{"compound": "amorphous In-Ga-Zn oxide (In:Ga:Zn = 3:1:1)", "system": "O atom (bonded to 1 In, 1 Ga and 1 Zn; 2.53 Å from the defect) at an O vacancy (charge +2; the missing O was bonded to 2 In and 1 Ga; nearest metals Ga at 1.7 Å, In at 2.1 Å, In at 2.3 Å, In at 3.2 Å and Ga at 3.3 Å)", "method": "HSE06 on r2SCAN geometries", "remark": "such values missed their lab check; a learned potential made the glass", "¹⁷O QCC (C_Q) [MHz]": 5.23}
{"compound": "one adsorbed Ga atom on an Ru(0001) substrate", "method": "r2SCAN+rVV10", "remark": "this method missed its lab check on barriers; the program warned about an electronic state", "adatom migration barrier for hopping in the most favorable direction [eV]": 0.169}
{"compound": "gaseous Ti(iPr)(OMe)3", "system": "name: isopropyltrimethoxotitanium", "method": "G0W0@ωB97X-D3(BJ)//ωB97X-D3(BJ)", "remark": "not checked against measurements", "binding energy of occupied level 7, counted from the highest, with levels of like energy grouped [eV]": 13.7, "binding energy of occupied level 8, counted from the highest, with levels of like energy grouped [eV]": 14.4, "binding energy of occupied level 9, counted from the highest, with levels of like energy grouped [eV]": 14.9, "binding energy of occupied level 10, counted from the highest, with levels of like energy grouped [eV]": 15.1, "binding energy of occupied level 11, counted from the highest, with levels of like energy grouped [eV]": 15.2, "binding energy of occupied level 12, counted from the highest, with levels of like energy grouped [eV]": 15.4}
{"compound": "V_S–2H complex near the a-SiO₂/monolayer MoS₂ interface", "system": "at a depth of 1.5 Å in single-layer MoS₂ from interface 1", "method": "HSE06+D3(BJ)", "remark": "one site in one model; not checked against measurements", "binding energy of 2 H relative to free atoms (positive = bound), in charge state +1 before and after [eV]": 5.88, "binding energy of 2 H relative to free atoms (positive = bound), in charge state 0 before and after [eV]": 5.08, "binding energy (positive if bound) relative to 2 free H atoms (Fermi level at the VBM of monolayer MoS2) [eV]": 6.20, "binding energy (positive if bound) relative to 2 free H atoms (Fermi level at mid-gap of monolayer MoS2) [eV]": 5.08}
{"compound": "transition state for the gas-phase ligand-exchange reaction SiH₂I₂ + BBr₃ → SiHBrI₂ + BHBr₂", "system": "on the S = 0 spin surface", "method": "ωB97X-D3(BJ)", "imag. freq. (abs. value) [1/cm]": 119, "length of the additional Si-B bond between the two reactants [Å]": 2.54, "Si-B Mayer bond order (extra bond between the reactants)": 0.12, "Hirshfeld group charge Q of the atoms originating from the first reactant [e]": 0.13}
{"compound": "quartz-type germanium oxide", "system": "Y_Ge-P_Ge associate, charge +1, spin 1/2, about C1 symmetry, nucleus: O with 1 Ge at 1.81 Å and 1 Y at 2.48 Å, with the most spin", "method": "PBEsol on HSE06 geometries", "remark": "a lower, rearranged state exists", "a_iso(¹⁷O) [MHz]": -22.7, "anisotropic part b of the ¹⁷O hyperfine interaction (A∥ = a_iso + 2b) [MHz]": -107, "oxygen-17 quadrupole coupling constant (QCC) [MHz]": -10.2, "Voronoi atomic spin population ρ [electrons]": 0.742}
{"compound": "reaction Ru(CH3C(O)CHC(CH2)O)(acac)* → Ru(acac)* + CH3C(O)CHC(CH2)O* on Al/Ru-terminated RuAl(110)", "system": "acac: acetylacetonate", "method": "optB88-vdW//rev-vdW-DF2", "remark": "this method puts whole depositions too far uphill", "ΔE of reaction with adsorbates at infinite separation [eV]": -0.45}
{"compound": "W(CH₃) on the Si-terminated (112) surface of tetragonal WSi₂ bearing 4.8 CH species per nm²", "system": "surface cell area 1.24 nm²", "method": "optB88-vdW//rev-vdW-DF2", "remark": "the same calculation in rev-vdW-DF2 missed its lab check on clean surfaces; the surface itself rearranges", "formation energy with W(s), CH₄(g) and H₂(g) as reference states [eV]": 0.81, "change in adsorption energy relative to the clean surface (positive = weaker binding) [eV]": -0.14}
{"compound": "gaseous Ta(NEt2)", "system": "name: (diethylamido)tantalum", "method": "binary-encounter-Bethe (BEB) theory on G0W0 levels//ωB97X-D3(BJ)", "remark": "not checked against measurements", "rate coefficient for ionization by electron impact (Maxwell–Boltzmann distribution, k_BT_e = 2 eV) [m³/s]": 3.2e-15, "rate coefficient for ionization by electron impact (Maxwell–Boltzmann distribution, k_BT_e = 3 eV) [m³/s]": 1.4e-14, "rate coefficient for ionization by electron impact (Maxwell–Boltzmann distribution, k_BT_e = 5 eV) [m³/s]": 5.5e-14, "rate coefficient for ionization by electron impact (Maxwell–Boltzmann distribution, k_BT_e = 10 eV) [m³/s]": 2e-13}
{"compound": "amorphous In-Ga-Zn-O (In:Ga:Zn = 3:1:2)", "system": "O atom (bonded to 2 In, 1 Ga and 1 Zn; 3.73 Å from the defect) at an O vacancy (charge 0; the missing O was bonded to 3 In and 1 Ga; nearest metals In at 1.9 Å, In at 2.1 Å, In at 2.3 Å, Ga at 2.9 Å and Zn at 3.3 Å)", "method": "r2SCAN", "remark": "such values missed their lab check; a learned potential made the glass; the sign means little, as η is near 1", "¹⁷O QCC (C_Q) [MHz]": -0.94, "electric-field-gradient (EFG) asymmetry η": 0.95}
{"compound": "amorphous Ga-Zn oxide (Ga:Zn = 1:2)", "system": "Zn atom (bonded to 4 O at 1.96 to 2.01 Å), defect-free, quenched sample 3", "method": "r2SCAN", "remark": "such values missed their lab check; a learned potential made the glass; the sign means little, as η is near 1", "QCC C_Q for Zn-67 [MHz]": -4.5, "electric-field-gradient (EFG) asymmetry η": 0.93}
{"compound": "C_O with added H near the a-Al₂O₃/a-InGaZnO₄ interface", "system": "2.8 Å from interface 1 on the amorphous InGaZnO₄ side", "method": "HSE06", "remark": "one site in one model; includes a wider rearrangement of the stack; an unsure charge correction; its depth differs with its charge; not checked against measurements", "E_bind of H (isolated-atom reference, positive = stable against loss of the atom), same charge +4 with and without the atom [eV]": 1.66}
{"compound": "InGaZnO₄:Y (R3m) at a doping concentration of 7.7×10²⁰ cm⁻³ (6.25% of In replaced)", "system": "crystalline, Ga and Zn in distinct layers, ordered neutral dopants, lattice constants fixed at pristine r2SCAN values, SOC neglected", "method": "r2SCAN", "remark": "not checked against measurements", "calculated EC − EV of the undoped host [eV]": 1.746, "calculated eigenvalue gap between occupied and empty bands of the doped system on the k-mesh used [eV]": 1.825}
{"compound": "coherently strained Al₀.₂₅Ga₀.₇₅N on GaN(0001)", "system": "Ga atom (bonded to 1 H at 1.84 Å and 4 N at 1.97 to 2.04 Å; bonded to the added H; 4.2 Å into the Al0.25Ga0.75N from the interface at the Ga face (0001) of GaN) at interstitial H (charge -1; 4.8 Å into the Al0.25Ga0.75N from the interface at the Ga face (0001) of GaN) in a stack", "method": "HSE06 ΔSCF", "remark": "atoms' shifts narrowly missed their lab check; one small model of the interface; the alloy is an ordered stand-in", "Ga 2p CLS vs. the same atom with the defect absent [eV]": -0.70}
{"compound": "reaction Al(CH₃CH(CH₂)CH₃)(CH₃)* → Al(CH₃)* + CH₃CH(CH₂)CH₃* on Al-terminated D023-ZrAl₃(110)", "method": "optB88-vdW//rev-vdW-DF2", "remark": "this method puts whole depositions too far uphill", "ΔE of reaction with adsorbates at infinite separation [eV]": -0.14}
{"compound": "fluorinated (-111) facet of m-ZrO₂ carrying 18.0 F per square nanometre", "system": "reaction Zr* + 4 F* + DME(g) → Zr vacancy + ZrF4(DME)(g) (DME = 1,2-dimethoxyethane) at a top Zr atom (originally bonded to 6 F; already out on the surface, 6.4 Å from its lattice site), restructured surface, 1.33 nm² supercell", "method": "rev-vdW-DF2//r2SCAN+rVV10", "remark": "not checked against measurements; the surface has many rebuilt forms, and lower ones may exist; the surface is metastable, as it has a lower form", "overall reaction energy, normalized per atom removed [eV]": 0.83}